Task: estimate the r²SCAN result for a Zn atom (bonded to 3 O; 3.21 Å from the defect) at an O vacancy (charge 0; the missing O was bonded to 1 In and 2 Ga; nearest metals Ga at 1.5 Å, In at 1.9 Å, Ga at 2.7 Å, Zn at 3.2 Å and Zn at 3.3 Å) in low-density a-InGaZnO4 (ρ = 4.75 g/cm³) (remark: such values missed their lab check; a learned potential made the glass).
Answer: ⁶⁷Zn quadrupolar coupling constant C_Q 51.9 MHz and asymmetry parameter η of the electric field gradient tensor 0.39